DFT results

TiSn3SSe7 in P3m1, trigonal
functional: r2SCAN+D3(BJ)
cell length a: 3.743 Å
c: 24.57 Å
mass per unit volume: 5.507 g/cc
mean nearest-neighbor separation: 2.650 Å
min. Sn–1NN distance: 2.598 Å
maximum distance from Sn to its first-shell neighbors: 2.690 Å

Ru3Ni in Pmm2, orthorhombic, (001)-plane biaxial strain: +0.75%
functional: r2SCAN
cell length a: 2.715 Å
lattice parameter b: 4.212 Å
c: 4.551 Å
mass per unit volume: 11.55 g/cc
mean nearest-neighbor separation: 2.588 Å
min. Ni–1NN distance: 2.576 Å

TiIrRhAl in I-4m2, tetragonal
functional: r2SCAN
average volume per atom: 14 A^3/atom

copper carbodiimide in R-3m, rhombohedral
functional: PET-OMAD-S (machine-learned potential)
softest optical mode frequency at q = 0 (negative if unstable): 156.8 1/cm